DFT results

the aqueous equilibrium [Cu(C5H7O2)(H2O)4]⁺ + C5H7O2⁻ ⇌ [Cu(C5H7O2)2(H2O)2] + 2 H2O, ligand, in any protonation state: acetylacetonate by r2SCAN-D4/SMD//B3LYP-D4 with no outer waters (remark: the same calculation in ωB97M-V/SMD missed its lab check; the method's mean absolute error on like measurements is 10.1 log units) -> log10 K_assoc at T = 25 °C 14.6
binding of C₂H₃O₂⁻ to [In(C₂H₃O₂)₂(H₂O)₄]⁺ in water to form [In(C₂H₃O₂)₃(H₂O)₃] and H₂O, ligand, in any protonation state: acetate by ωB97M-V/SMD//B3LYP-D4 with no outer waters (remark: this method missed its lab check; the method's mean absolute error on like measurements is 9.3 log units) -> log10 K_assoc at T = 25 °C 8.7, standard Gibbs free energy of reaction at 25 °C -49.9 kJ/mol
the aqueous equilibrium [Cu(H2O)6]²⁺ + C4H5NO4²⁻ ⇌ [Cu(C4H5NO4)(H2O)2] + 4 H2O, ligand, in any protonation state: L-aspartate by PBE0-D3(BJ)/SMD//B3LYP-D4 with 12 explicit outer waters (remark: the same calculation in ωB97M-V/SMD missed its lab check; the method's mean absolute error on like measurements is 3.3 log units) -> log10 K_assoc at T = 25 °C 18.4
ligand substitution reaction [Co(H₂O)₆]³⁺ + C₃H₄N₂ → [Co(C₃H₄N₂)(H₂O)₅]³⁺ + H₂O in water, ligand, in any protonation state: imidazole by ωB97M-V/C-PCM//B3LYP-D4 with no outer waters (remark: the same calculation in ωB97M-V/SMD missed its lab check; a species may have a lower form) -> log10 K_assoc at T = 25 °C 14.6
reaction [Ru(C₂O₄)(H₂O)₄] + C₂O₄²⁻ ⇌ [Ru(C₂O₄)₂(H₂O)₂]²⁻ + 2 H₂O in aqueous solution, ligand, in any protonation state: oxalate by r2SCAN-D4/SMD//B3LYP-D4 with no outer waters (remark: the same calculation in ωB97M-V/SMD missed its lab check; the method's mean absolute error on like measurements is 10.1 log units) -> log10 K_assoc at T = 25 °C 13.2
[Rh(H₂O)₆]³⁺ + C₃H₃N₂⁻ ⇌ [Rh(C₃H₄N₂)(OH)(H₂O)₄]²⁺ + H₂O in water, ligand, in any protonation state: pyrazole by ωB97M-V/SMD//B3LYP-D4 with no outer waters (remark: this method missed its lab check; the method's mean absolute error on like measurements is 9.3 log units) -> log10 K_assoc at T = 25 °C 34.4, standard Gibbs free energy of reaction at 25 °C -196.5 kJ/mol
aqueous equilibrium [Sc(H2O)7]³⁺ + Br⁻ ⇌ [ScBr(H2O)5]²⁺ + 2 H2O by r2SCAN-D4/SMD//B3LYP-D4 with no outer waters (remark: the same calculation in ωB97M-V/SMD missed its lab check; the method's mean absolute error on like measurements is 10.1 log units) -> log10 K_assoc at T = 25 °C 5.7
[Mn(H₂O)₆]³⁺ + H₃SiO₄⁻ ⇌ [Mn(H₃SiO₄)(H₂O)₅]²⁺ + H₂O in water, ligand, in any protonation state: silicate by PBE0-D3(BJ)/SMD//B3LYP-D4 with 12 explicit outer waters (remark: the same calculation in ωB97M-V/SMD missed its lab check; the method's mean absolute error on like measurements is 3.3 log units) -> log10 K_assoc at T = 25 °C 12.0